r2SCAN+rVV10 predicts that a surface Ga atom (bonded to 3 N, and to I of the adsorbate; 0.2 Å below the adsorbate-free surface's top heavy atom; one of 2 alike) beside intact adsorbed SiH2I2 on bare, unpassivated (10$\bar{1}$0) GaN (at a coverage of 1.01/nm²) (remark: at best metastable, as a reacted form is lower) has a minimum bond distance r$_{min}$(Ga–N) of 1.83 angstrom, a Ga-N bond length (max) of 1.91 angstrom and a Ga–I bond length to the adsorbate of 3.00 angstrom.

HSE06 gives Ba on Hf's site next to interstitial Li in monoclinic HfO2 (P21/c) (charge 0, spin 1/2, about C1 symmetry, nucleus: O with 3 Hf at 2.04 to 2.12 Å, 2.63 Å from the atom with the most spin) (remark: this charge is never the stable one) a PAW-sphere p spin population of the atom of 0.022 electrons.

r²SCAN predicts that Mg on Hf's site next to Ta on Hf's site in HfZrO4 (Pc) (an ordered alloy, in its lowest form at each charge) (remark: not checked against measurements) has a minimum eigenvalue of the elastic dipole tensor P(q = -1), electron chemical potential at the VBM (positive for a defect that expands the host) of -5.4 eV, an elastic dipole tensor, middle principal component, q = -1, E$_{F}$ at VBM, positive if the defect expands the lattice of -1.1 eV and an elastic dipole tensor, max. principal value (q = -1, E$_{F}$ at VBM, > 0 for expansion) of -0.2 eV.

HSE06 on r2SCAN geometries predicts that an In atom (bonded to 6 O at 2.04 to 2.40 Å) in amorphous InGaZnO_x (In/Ga/Zn molar ratio 2/3/1) (defect-free quenched configuration #3) (remark: such values missed their lab check, which had only other elements; a learned potential made the glass) has a ¹¹⁵In nuclear quadrupole coupling constant (C_Q) of 240 MHz.

r2SCAN+rVV10 gives interstitial Na (Na$_\text{i}$) in ordered GeSe$_{0.25}$S$_{0.75}$ (No. 2) (ordered alloy) a nearest-neighbour Na–S distance, charge state +1 of 2.50 angstrom.

DD-RSH-CAM gives substitutional Co on the Ga site (CoGa) in alpha-Ga$_{2}$O$_{3}$ (No. 167) a nearest-neighbour Co–O distance, charge state +2 of 1.87 angstrom, a Δr(Co) from the lattice site, q = +2 of 0.19 angstrom, a nearest-neighbour Co–O distance, charge state 0 of 1.90 angstrom, a Δr(Co) from the lattice site, q = 0 of 0.05 angstrom, a nearest-neighbour Co–O distance, charge state -1 of 2.02 angstrom and a Δr(Co) from the lattice site, q = -1 of 0.06 angstrom.

B2GP-PLYP-D3(BJ)//ωB97X-D3(BJ) gives formation of rearranged Co(SiH$_{3}$)(CO)⁺ from Co(SiH$_{3}$)(CO)$_{2}$ by electron impact in the gas phase (other products: CO + 2e⁻) (remark: not checked against measurements; a ground state's spin is unsure) a thermochemical threshold E$_{th}$(0 K) of 8.65 eV.

RPBE on r2SCAN geometries gives Ta interstitial in a-Ta$_{40}$W$_{35}$Si$_{25}$ (geometry-optimized from the largest cavities, site average) (remark: the same calculation in r2SCAN missed its lab check; a learned potential made the glass; other atoms move most in some hops; some hops don't start from their lowest state; the glass settled further at some sites; an estimate, as the glass settled further at some sites; single hops understate the barrier to diffusion) a dissolution energy at the saddle point of the lowest-barrier hop, relative to bulk Ta of 2.65 eV.

r²SCAN predicts that an O atom (bonded to 3 In and 1 Zn; 2.93 Å from the defect) at an O vacancy with one H 4.0 Å away (charge -1; as H on metal; the missing O was bonded to 2 In and 2 Zn; the metals nearest to the vacant site are In at 1.3 Å, In at 1.7 Å, In at 2.8 Å, Zn at 3.8 Å and Ga at 3.8 Å) in amorphous InGaZnO_x (In/Ga/Zn molar ratio 3/1/2) (remark: not checked against measurements; a learned potential made the glass; metals trap two of the electrons, and in HSE06 such forms are almost never as stable as charge +1; without the cell's charged background, about 0.2 eV higher per unit of positive charge; with the core hole its sign may differ) has an initial-state oxygen 1s core-electron binding energy minus its mean value in the film without defects of -0.37 eV and a ΔE$_{B}$(O 1s, initial state) with respect to the same site in the defect-free cell of -0.28 eV.

ωB97M-V/SMD//B3LYP-D4 with no outer waters predicts that [Sc(C$_{6}$H$_{4}$O$_{2}$)(OH)(H$_{2}$O)$_{3}$](aq) (distorted octahedral, singlet, ligand bound by 2 phenolic O; ligand, in any protonation state: catecholate) has a Sc IAO atomic charge of 1.37 e, an IAO group charge of cat of -1.31 e, a ⟨q$_{IAO}$⟩ of the H₂O ligands of 0.16 e, a sum of IAO atomic charges over the OH ligand of -0.55 e and a max q$_{IAO}$(H) of 0.438 e.

DD-r2SCAN gives the In–vacancy pair (InGe–VGe) in Ge (N↑ − N↓ equivalent to 0 μB at q = -1 and 1 μB at q = -2) (remark: it has rearranged away from the named sites; the spin is unsure; depends on the cell's size; such values missed their lab check) a photoluminescence linewidth at 0 K for recombination of a conduction-band electron with the defect in charge state -1 of 0.04 eV and an emission linewidth at 0 K for hole capture by the -2 charge state of 0.04 eV.

r2SCAN on r2SCAN+rVV10 geometries predicts that a surface O atom (bonded to H and Si, and to Hf of the adsorbate; donating an H bond to O; 0.4 Å below the adsorbate-free surface's top heavy atom) beside intact adsorbed Hf(OiPr)4 on amorphous SiO$_{2}$ with 4.1 OH groups/nm² (at a coverage of 0.34/nm²) (remark: one small patch, and a learned potential made the glass; the surface is metastable, as it has a lower form; at best metastable, as a reacted form is lower) has a Bader effective charge of oxygen in the ground state of -1.49 e and a Bader atomic charge q(O) in the core-hole final state, hole charge counted of -0.93 e.

rev-vdW-DF2 predicts that Si$_{2}$Cl$_{6}$ adsorbate on the Si-terminated (011) surface of PtSi (axis setting b < a < c) precovered with 17.7 Pt atoms per nm² (surface cell area 1.58 nm²) (remark: this method missed its lab check on clean surfaces; it binds differently on the clean surface) has a change in adsorption energy relative to the clean surface (positive = weaker binding) of -0.26 eV.

r²SCAN predicts that substitutional Cu on the Si site (CuSi) in zincblende Si$_{0.5}$Ge$_{0.5}$ (ordered-alloy cell, N↑ − N↓ equivalent to 1 μB with defect charge 0 and 0 μB with defect charge -1) (remark: the spin is unsure) has a configuration-coordinate difference ΔQ between the q = 0 and q = -1 equilibrium geometries of 4.21 amu^½ Å and a maximum atomic displacement between charge states 0 and -1 of 0.18 angstrom.

harmonic transition-state theory on rev-vdW-DF2 gives breakdown of CH$_{3}$CH$_{2}$CCHCCHCH already adsorbed on Co/Si-terminated CoSi$_{2}$(110) into CHCHCCHC* and C$_{2}$H$_{5}$* (remark: this method missed its lab check on barriers) a lg(k$_{fwd}$/s⁻¹) at 200 °C of -1.7, a lg(k$_{fwd}$/s⁻¹) at 300 °C of 0.8, a lg(k$_{fwd}$/s⁻¹) at 400 °C of 2.6 and a 300 °C reverse rate constant per site at unit coverages, log10(k/s⁻¹) of 5.6.

r2SCAN+rVV10 predicts that the band of the Si-H stretch of SiH bonded to two C and Si (one mode per cell) at the reacting site after the step CH3(g) + H* → CH4(g) (at a surface Si atom) on H-covered 3C-SiC(001)-2×1 (cell area 1.5 nm²) (remark: not checked against measurements; the product may have lower forms) has an infrared intensity I$_{⊥}$ (per cell, field perpendicular to the surface plane) of 12 km/mol.